Simulation summary

LDA gives Bi4As2Se3 in P-3m1 a heat of formation of -0.16 eV per atom.
r2SCAN gives CuGePS in R3m (remark: doubtful) a c-axis phonon thermal conductivity κ_ph at room temperature of 16.46 W/(m·K).
PET-OMat-S+D3(BJ) (machine-learned potential) predicts that CuInSiS4 in I-4 (+1% biaxial strain in the (001) plane) has a volume of 21.2 Å³/atom.
r2SCAN+D3(BJ)-ATM gives monoclinic digallium trisulfide in Cc a mean clamped-ion dielectric constant of 5.460 and a direction-averaged n(0) of 2.337. As measured, Ga2S3 (γ, F-43m) has an electronic permittivity of 5.8 (298 K, infrared reflectivity).
HSE06 gives Ba4Se2STe in Pmmm a ρ_calc of 4.815 g/cc, an average nearest-neighbor distance ⟨d_NN⟩ of 3.281 angstrom, a unit cell dimension a of 4.700 angstrom, a lattice parameter b of 6.718 angstrom, a cell parameter along the c axis of 9.469 angstrom and a mean bond length at the Se site for 6-fold coordination of 3.345 angstrom.
PET-OMAD-S (machine-learned potential) predicts that Zn3In2O6 in R3m (remark: without LO-TO splitting) has a highest phonon wavenumber at q = 0 (without LO–TO splitting) of 707 1/cm.
OFR2 gives ScTiCu4In2 in P4/mmm a volume of 15.2 Å³/atom.
PBEsol+DMFT predicts that TiIrAl4 in Cmmm has a largest screened d-shell local moment in the paramagnetic phase of 0.314 μ_B, a highest instantaneous on-site magnetic moment of the d electrons of 1.651 μ_B and a quasiparticle mass enhancement factor m*/m_b of 1.179.